HSE06-D3(BJ)//r2SCAN+rVV10 gives tetrakis(dimethylamido)molybdenum adsorbed on a full inhibitor layer of acetic acid (bound by AcOH + NH2* → C2H3O2* + NH3; 4.3 per nm²) on a-Si$_{3}$N$_{4}$ with 4.3 NH$_{2}$/nm² and 4.3 NH/nm² (1.16 nm² cell) (remark: not checked against measurements; one patch of a glass that a learned potential made; the slab has a lower form) a molecular adsorption energy (negative if bound) of -0.74 eV. r2SCAN+rVV10 predicts that MoO2Cl2 adsorbed on a full inhibitor layer of ethanol (bound by EtOH → C2H5O* + ½ H2; 5.7 per nm²) on clean Ru(0001) (1.57 nm² cell) (remark: not checked against measurements; the adsorbed precursor is ionized, so this holds only at about one per cell) has a molecular adsorption energy (negative if bound) of -0.72 eV. ωB97M-V//r2SCAN+rVV10 predicts that bis(ethylcyclopentadienyl)ruthenium adsorbed on a full inhibitor layer of bis(dimethylamino)dimethylsilane (bound by SiMe2(NMe2)2 + H* → SiC4H12N* + C2H7N; 3.1 per nm²), less one molecule per cell, on amorphous Ta$_{2}$O$_{5}$ with 4.7×10¹⁴ OH/cm² (1.27 nm² cell) (remark: not checked against measurements; one patch of a glass that a learned potential made; the slab has a lower form) has a molecular adsorption energy (negative if bound) of -0.85 eV. optB88-vdW//r2SCAN+rVV10 predicts that bis(cyclopentadienyl)ruthenium adsorbed on a full inhibitor layer of (dimethylamino)trimethylsilane (bound by SiMe3(NMe2) + H* → SiC3H9* + C2H7N; 0.7 per nm²) on methylated amorphous SiO$_{2}$ with 2.8 × 10¹⁴ Si-CH$_{3}$/cm² and 1.4 × 10¹⁴ OH/cm² (SiOCH model) (1.45 nm² cell) (remark: not checked against measurements; one patch of a glass that a learned potential made; the slab may have a lower form) has a molecular adsorption energy (negative if bound) of -0.79 eV.